First-principles data

[r2SCAN-L] Pt2PbSrF12 (space group R-3m) (remark: doubtful: it includes the strain energy of another functional's geometry): excess enthalpy over a mechanical mixture of R-3m PbPtF6 and R-3m SrPtF6 = -0.153 meV per atom